Simulation summary

## orthorhombic RhPdPtSn (space group Pmmm)
r²SCAN results
ε′(633 nm): -3.1
ε″(633 nm): 29

## monoclinic Cu2CdGeTe2Se2 (space group C2)
r²SCAN+rVV10 results
Ge 4p orbital occupancy per atom: 2.3
Te 5s orbital occupancy per atom: 1.8
occupied Te 5s band centre relative to the VBM: -11.76 eV
Te 5p orbital occupancy per atom: 4.6
occupied Te 5p band centre relative to the VBM: -3.24 eV
Se 4p orbital occupancy per atom: 4.7